{"compound": "isolated Hf⁰–Tl⁰ atom pair", "system": "vs. E_cm, classical scattering on the repulsive part of V(r), lowest state found", "method": "scalar-relativistic LDA", "remark": "not checked against measurements", "momentum-transfer cross section (at 100 eV) [Å²]": 5.76, "momentum-transfer cross section (at 300 eV) [Å²]": 3.76, "momentum-transfer cross section (at 1000 eV) [Å²]": 2.23, "momentum-transfer cross section (at 3000 eV) [Å²]": 1.31}